compound  space group  case  method  result
InAl2Se3  C2/m  -  rev-vdW-DF2  electron effective mass 0.29 m_e
FePtCu  Imm2  (100) surface, 5.4 Å film  AM05  magnetic moment 1.11 μB/atom
Zr2VSi2  P4/mbm  (100) slab, 13.3 Å slab  MACE-MPA-0 (machine-learned potential)  surface energy 2.35 J/m2
B4P3As  P3m1  (11-20) slab, 8.1 Å slab  GGA-PBEsol  surface energy 1.69 J/m2
WTiMo2S8  Pmm2  Sb_Mo center (site 2 of 2), site fraction 1/4  r2SCAN+D3(BJ)-ATM  substitution energy 4.16 eV
Pd2AsSe  P2_1/c  (001) slab, 14.2 Å slab  AM05  density of states within about 0.2 eV of the Fermi level 0.502 states/eV per atom
Ba3Au  Cmcm  -  TM  density of states within about 0.2 eV of the Fermi level 1.316 states/eV per atom
RhCo3Ni2Al6  C2/m  (001) slab, 6.1 Å slab  GGA-PBEsol  work function 4.92 eV